formula	space group	system	method	remark	result	experiment
lutetium bismuth oxide (LuBiO<sub>3</sub>)	No. 161	-	DFT-HSE06	-	calculated band gap 4.25 eV	-
PrAg8Al4	I4/mmm	(101) surface	DFT-r2SCAN	on the PrAg2Al2 side of (101), next to Pr	barrier to splitting gaseous H2 in r2SCAN 0.002 eV; barrier to splitting adsorbed H2 in r2SCAN 0.19 eV; transition-state energy for splitting H2 in r2SCAN 0.00 eV	-
MgZnGe<sub>2</sub>P<sub>4</sub>	No. 82	-	DFT-HSE06	-	calculated band gap 2.03 eV	-
barium zinc niobium oxide (Ba<sub>3</sub>ZnNb<sub>2</sub>O<sub>9</sub>)	No. 164	neutral missing Nb atom (VNb)	DFT-r2SCAN	-	change of the net moment by a vacancy 1 μB	-
rock-salt GaN	No. 225	spin-restricted	DFT-r2SCAN	-	calculated least direct gap 3.38 eV	GaN (wurtzite, P63mc): band gap = 3.4 eV (at Γ)
ScRuAl intermetallic	No. 107	-	DFT-r2SCAN	-	density 5.85 g/cm³; energy above competing phases 3 meV/atom; cohesive energy 5.33 eV/atom; states at Fermi level 0.05 per eV per atom	-
ScPd2Zn	I4/mmm	-	DFT-r2SCAN	-	shear modulus 52 GPa; Young's modulus 139 GPa	-
HP3-SiS<sub>2</sub>	-	-	DFT-r2SCAN	-	formation energy -0.74 eV per atom	SiS2 (Ibam): formation enthalpy = -0.8658 eV/atom (298 K)
La<sub>16</sub>Mo<sub>7</sub>O<sub>44</sub>(SO<sub>4</sub>)	No. 8	-	DFT-HSE06	-	volume 15.9 Å³ per atom	-
NaHgPO<sub>4</sub>	No. 63	-	DFT-HSE06	-	calculated least direct gap 3.64 eV	-
sodium lutetium sulfide (NaLuS<sub>2</sub>)	No. 166	-	an optimally tuned hybrid (PBE-based)	-	tuned share of exact exchange at short range 34.8 %; spread of the Wannier function that it's tuned on 2.17 Å²	-
Ti8Rh7Al15	Imm2	(112) surface	DFT-r2SCAN	-	surface energy 2.07 J/m²	-
RbGe3As3	Pnma	-	r²SCAN+rVV10	-	density 4.80 g/cm³; energy above competing phases -10 meV/atom; cohesive energy 3.43 eV/atom	-
beta′-MoO3	P21/c	face: (0 0 1), u: Mo 4	r²SCAN+U with 4 eV on Mo	-	overpotential of oxygen evolution 1.33 V; free energy of the step from OH to O 2.23 eV; free energy of adsorbed OH 2.56 eV	-
Ba<sub>7</sub>SnAs<sub>16</sub>S<sub>32</sub>	No. 1	-	HSEsol	-	volume 26.1 Å³ per atom	-
Cu<sub>15</sub>Al<sub>4</sub>Sn intermetallic	No. 83	-	DFT-r2SCAN	-	magnetic moment 0.00 μB per atom	-